First-principles data

PBE predicts that Ga substituting for Zn in ZnGePAs (R3m) (1 in 7) has a ΔE_sub of -0.33 eV.

SevenNet-l3i5 (machine-learned potential) gives Si substituting for Al in Ga2AlSb3 (P3m1) (1 in 4) a ΔE_sub of 0.85 eV.

PET-MAD-S 1.6 (machine-learned potential) predicts that the point defect Ga_{Si} (site 4 of 13) in ordered Ge0.1875Si0.8125 (P1, No. 1) (1 of 26 replaced) has a ΔE_sub of 0.16 eV.

PBEsol predicts that the point defect Zn_{Al} (site 1 of 2) in AlGaInP3 (P3m1, No. 156) (1 of 6 replaced) has a ΔE_sub of 1.22 eV.

SevenNet-l3i5 (machine-learned potential) predicts that Cl substituting for O (site 5 of 5) in GeSiO4 (C2) (1 in 24) has a ΔE_sub of 3.71 eV.

SevenNet-l3i5 (machine-learned potential) predicts that the point defect N_{O} (site 4 of 6) in Zn2CdMg3O6 (P3m1, No. 156) (1 of 18 replaced) has a ΔE_sub of 3.98 eV.

TPSS gives the point defect As_{S} (site 2 of 3) in ordered SnS1.75Se0.25 (R3m, No. 160) (1 of 14 replaced) (remark: doubtful: it includes the strain energy of another functional's geometry) a ΔE_sub of 1.88 eV.

revTPSS gives the point defect Ta_{Sn} in SnOS (P2_13, No. 198) (1 of 8 replaced) (remark: doubtful: it includes the strain energy of another functional's geometry) a ΔE_sub of -2.59 eV.

PBEsol predicts that Sn substituting for Sb (next to 1 Ga and 3 In) in Ga2InAsSb2 (P3m1) (1 in 8) has a ΔE_sub of 0.40 eV.

PBEsol gives the point defect Zn_{In} (next to 3 As and 1 P) in GaInPAs (P3m1, No. 156) (1 of 8 replaced) a ΔE_sub of -0.05 eV.

PBE predicts that the point defect P_{S} (next to 3 Ta) in TaMoS2Se2 (P3m1, No. 156) (1 of 8 replaced) (remark: doubtful: it includes the strain energy of another functional's geometry) has a ΔE_sub of 1.87 eV.

PBE+rVV10L gives C substituting for N (site 3 of 4) in YSc2N3 (C2/m) (1 in 12) (remark: doubtful: it includes the strain energy of another functional's geometry) a ΔE_sub of 3.81 eV.